clean c-TaN(100) with a distorted structure, surface Ta atom (bonded to 5 N, and to Cl of the adsorbate; 0.7 Å below the adsorbate-free surface's top heavy atom; one of 2 alike) beside intact adsorbed WCl5, adsorption density 0.65 nm⁻² | RPBE ΔSCF on r²SCAN+rVV10 geometries (remark: its lab check passed, but had no case like this; the thin slab distorts; the surface is metastable, as it has a lower form; the slab is probably too thin, so it may be 0.4 eV off) | E_B(Ta 4f7/2) − E_B(substrate Ta 4f7/2): -0.03 eV